Crystal; System; Theory; Ge-F distance at the transition state (a bond that the reaction forms) [Å]; Fluorine–carbon separation in the transition state for the bond that breaks [Å]; Lower bound on the wavenumber of the unstable (imaginary) mode at the TS [1/cm]
H-covered Ge(110) with one adatom bound to each topmost Ge; etch step (*Ge)(*GeH)2Ge• + COF2(g) → (*Ge)(*GeH)2GeF + COF(g) (the dangling bond taking F from COF2), simulation cell of 1.36 nm²; r2SCAN+rVV10; 2.15; 1.57; 594